{"compound": "ordered AlSb0.5As0.5", "space_group": "No. 115", "system": "lithium interstitial, chemically ordered alloy", "method": "HSE06", "distance between Li and its nearest neighbor Al in the +1 charge state [Å]": 2.74}